{"compound": "the second transition state in the aqueous cleavage of the Si-N bond of Si(NH2)3-N(CH3)SiH3 (a cluster model of SiCN) by HF2⁻", "system": "3 further explicit waters, etchant at 1 mol/L, associative path; at this point: H transfer", "method": "B3LYP-D4/C-PCM", "Si-N distance (bond to the leaving group) [Å]": 1.955, "magnitude of the imaginary frequency [cm-1]": 800}
{"compound": "second transition structure in the reaction where HF cleaves the Si–N bond of Si(NHSiH3)F2–NHSiH3 (a molecular model of silicon nitride) in water", "system": "3 further explicit waters, etchant at 1 mol/L, associative path; at this point: H transfer", "method": "B3LYP-D4/C-PCM", "Si-N distance (bond to the leaving group) [Å]": 1.799, "magnitude of the imaginary frequency [cm-1]": 847}
{"compound": "2nd intermediate of Si-N scission in SiCN wet etching (etchant H3PO4, water solvent, cluster model Si(NH2)3-NHSi(CH3)3)", "system": "3 further explicit waters, etchant at 1 mol/L, associative path; at this point: adduct", "method": "B3LYP-D4/C-PCM", "Si-N distance (bond to the leaving group) [Å]": 1.869, "Si-O distance (new bond) [Å]": 1.746, "angle between the new bond and the bond to the leaving group [degrees]": 92}
{"compound": "second activated complex in the rupture of the Si–N bond of Si(NHSiH3)2(OH)–NHSiH3 (a cluster mimicking silicon nitride) by HF2⁻ in aqueous medium", "system": "3 further explicit waters, etchant at 1 mol/L, associative path; at this point: 2 H transfers", "method": "B3LYP-D4/C-PCM", "Si-N distance (bond to the leaving group) [Å]": 1.818, "magnitude of the imaginary frequency [cm-1]": 1004}